First-principles data

Fe2La (Fd-3m) by PBEsol+DMFT -> largest long-lived d-shell local moment in the paramagnetic state 1.441 Bohr magnetons, largest instantaneous d-shell moment m_inst 2.211 Bohr magnetons
AlNi5Se2 (I4/mmm), two-dimensional structure, thickness of 3 layers by vdW-DF3-opt1 -> workfunction 4.9 eV
ZnPd4YMg2 (R-3m), neutral Y-on-Mg antisite, 32-atom supercell, referenced to the pure elements by r2SCAN meta-GGA -> formation energy E_f -0.3 eV
SnGeSSe3 (P2_1/m), Cl-for-S substitution, on 1 of 4 sublattice sites by r2SCAN+D3(BJ)-ATM -> calculated width of the largest electronic gap close to EF 0.439 eV, calculated HOMO-LUMO energy gap ΔEHL 0.000 eV
In4ZnPd(1 0 1) surface (P4/mmm), film thickness 7.4 Å by PET-OMat-S (machine-learned potential) -> E_surf 0.5 J m-2
NiBe3Mg3O8 (C2/m) by SCAN (remark: doubtful) -> electron effective mass m* 0.92 mₑ
SnSi2Ge3 (Pmm2) by r2SCAN meta-GGA -> calculated HOMO-LUMO energy gap ΔEHL 0.136 eV
MgS(1 0 0) surface (P4_2/mnm), film thickness 10.2 Å by DFT (PBEsol) -> E_surf 0.4 J m-2
AgMgRbTe2, (100)-oriented slab, thickness ≈ 9 Å, Se substituted for the outermost Te by r2SCAN meta-GGA -> calculated bandgap energy 1.7 eV
LiSnAs (R-3m), neutral Sn-on-Li antisite, 24-atom cell, from the pure elements by PBEsol+D3 (remark: doubtful: it includes the strain energy of another functional's geometry) -> formation energy E_f 2.0 eV
RhIr3Sr2 (R-3m) by DFT-LDA -> electronic density of states near the Fermi level (within about 0.4 eV) 1.060 states/eV per atom
CrNa2F4 (P2_1/c) by HSE06 hybrid DFT -> largest local magnetic moment (spin contribution) 3.312 Bohr magnetons
HfTaNb2S8 (C2/m) by MS0 -> electronic density of states near the Fermi level (within about 0.4 eV) 0.348 states/eV per atom
monoclinic AlNbO4 (C2/m), Hf substituting for Al, 25% Hf by r2SCAN meta-GGA (remark: doubtful: the result may have an error that comes from the set-up or the analysis) -> largest local magnetic moment (spin contribution) 0.354 Bohr magnetons
Ag2Cu7 (P-31m) by PET-OMat-S (machine-learned potential) -> E_f 0.1 eV/atom
SrNi2Si2N (I4/mmm), La substituting for Sr, 1 in 5 by PBEsol+DMFT -> largest long-lived d-shell local moment in the paramagnetic state 0.053 Bohr magnetons, largest instantaneous d-shell moment m_inst 0.974 Bohr magnetons